compound & symmetry & system & method & remark & result \\
\hline
4H-SiC & No. 186 & Cd substitutional on Si, 4H, Si(h) site, q = -2 & r2SCAN & - & Cd displacement from the ideal lattice site 0.01 Å \\
amorphous InGaZnO4 of low density (5.24 g/cm³) & - & O atom (bonded to 1 In, 1 Ga and 1 Zn; 3.07 Å from the defect) at an O vacancy holding two H (charge 0; as two H on metals; the missing O was bonded to 2 In and 2 Zn; nearest metals In at 1.9 Å, In at 2.2 Å, Zn at 2.3 Å, Zn at 2.3 Å and Ga at 3.4 Å) & r2SCAN & such values missed their lab check; a learned potential made the glass & C_Q (e²qQ/h) of ¹⁷O -4.60 MHz; η_Q 0.73 \\
two-atom system of uncharged Nb and Hg in free space & - & most stable electronic state found within the spin-unrestricted approach & scalar-relativistic CCSD(T) & unlike r2SCAN's & N↑ − N↓ at 0.9 Å separation 1 \\
pristine Ru(0001) & - & reaction OctPO3H2 → C8H18O3P* + H* (by O-H scission; OctPO3H2 = octylphosphonic acid), 1.57 nm² periodic slab model & RPBE//r2SCAN+rVV10 & not checked against measurements & reaction energy from the separated reactants to the adsorbed products -0.08 eV \\
SiGe & No. 216 & primary Ge recoil, struck atom bonded to 4 Si, 17.2 eV transferred, single event, 144 atoms per cell, 0 K, initial momentum along [0.32 -0.48 1], 26° off the direction to a bonded atom, Si lying 2.2 Å downrange at a lateral offset of 1.1 Å & r2SCAN molecular dynamics & - & recoil atom displacement after 59.49 fs 2.47 Å; recoil atom displacement after 92 fs 3.19 Å; recoil atom displacement after 131.75 fs 3.51 Å; recoil atom displacement after 201.3 fs 2.85 Å; recoil atom displacement after 295.7 fs 1.69 Å; recoil atom displacement after 444.75 fs 0.11 Å \\
hydroxylated anatase TiO₂ (001) facet with 4.7 singly coordinated OH groups per nm² & - & Hf atom (in C11H24HfN3; bonded to 3 N and 5 C, and to O of the surface) of reacted HfCp(NMe2)3 (turned into C11H24HfN3 (with H from the slab, on O)), surface concentration Γ = 0.78 nm⁻² & HSE06 ΔSCF on r2SCAN+rVV10 geometries & its lab check passed, but had no case like this; the real surface's full reconstruction is left out; its calibration, in a metal, may not carry over; other products may be lower; less sure for a transition metal in a compound & Hf 4f7/2 binding energy (referenced to the vacuum level of the adsorbate-free surface, calibrated to one measured line) 20.84 eV \\
gas-phase dissociation Hf(NEtMe)4⁻ → Hf(NEtMe)3⁻ + NEtMe & - & - & ωB97M-V//ωB97X-D3(BJ) & not checked against measurements; more diffuse functions might bind the anion more; the ion is at best metastable & dissociation energy D_0 3.37 eV \\
δ-Pd₂Al₃ & - & single-crystalline, (11-20) top surface, I ∥ [0001], specularity parameter p = 0 at all surfaces & r2SCAN + a Boltzmann size-effect model & not checked against measurements; its bulk resistivity comes from a calculation that missed its lab check & 295 K resistivity of a 5 nm-thick film 18.6 μΩ·cm; 295 K resistivity of a 10 nm-thick film 14.2 μΩ·cm; 295 K resistivity of a 20 nm-thick film 11.3 μΩ·cm \\
Ge & No. 227 & fully relaxed (001)[100] shear deformation & PBEsol & not checked against measurements & shear strain (engineering) at peak stress 21 % \\
reaction MoOCl4(g) + 7/2 SiH2I2(g) → MoSi2(s) + 5/6 SiCl4(g) + 2/3 SiClI3(g) + H2O(g) + 5 HI(g) & - & - & r2SCAN+rVV10//rev-vdW-DF2 & this method missed its lab check, putting depositions too far uphill & reaction energy from total electronic energies -0.91 eV; ΔG_rxn (200 °C, each gas at 1 bar) -2.48 eV; ΔG_rxn (300 °C, each gas at 1 bar) -2.79 eV; ΔG_rxn (400 °C, each gas at 1 bar) -3.10 eV \\
the reaction TiH(NH2)F* → TiHF* + NH2* on N/Ti-terminated TiN(100) & - & - & RPBE//rev-vdW-DF2 & - & activation energy from the adsorbed reactant 1.61 eV \\
dissociative electron attachment to gas-phase SnCl₂(OH)₂ yielding SnCl(OH)₂⁻ + Cl & - & - & B2GP-PLYP-D3(BJ)//ωB97X-D3(BJ) & not checked against measurements & 0 K thermochemical threshold energy 0.13 eV \\
CoSi2 & Fm-3m & Mg on Si's site & r2SCAN + defect scattering theory & not checked against measurements & Δρ_0/c in the dilute limit 7.64 μΩ cm per at.% \\
isolated Mo adatom on Mo(110) with 0.25 ML of Co substituted into the surface layer & - & - & r2SCAN+rVV10 & not checked against measurements; the added element's arrangement is assumed & adatom migration barrier for hopping in the most favourable direction 0.791 eV; exchange diffusion barrier with a surface atom 1.307 eV \\
two-atom system of uncharged Os and Pt in free space & - & most stable electronic state found within the spin-unrestricted approach & scalar-relativistic MP2 & unlike r2SCAN's & N↑ − N↓ at 1 Å separation 2; N↑ − N↓ at 1.2 Å separation 0.00 \\
a-In-Ga-O (cation ratio In:Ga = 1:2) & - & O atom (neighbours Ga at 1.89 Å (which has 5 O), In at 2.07 Å (5 O), In at 2.19 Å (5 O); 2.36 Å from the defect) at an O vacancy (charge +1; the missing O was bonded to 1 In and 2 Ga; nearest metals Ga at 1.8 Å, Ga at 1.9 Å, In at 2.0 Å, Ga at 3.0 Å and Ga at 3.3 Å) & HSE06 on r2SCAN geometries & a learned potential made the glass; this form is never the stable one in HSE06 & spin-up minus spin-down s-electron count in the atomic PAW sphere 0.010 electrons; l = 1 projected spin population in the atom's PAW augmentation sphere 0.054 electrons \\